K3NaAg2As2 (Pm), Cs substituting for K (next to 4 Ag, 4 As, 4 K and 3 Na), 1 in 12; HSEsol+SOC; calculated widest band gap in the vicinity of the Fermi level: 1.490 eV; calculated HOMO-LUMO gap: 1.490 eV
CsCdInP2 (#12); r2SCAN+D4+SOC; calculated widest band gap in the vicinity of the Fermi level: 0.947 eV; calculated HOMO-LUMO gap: 0.947 eV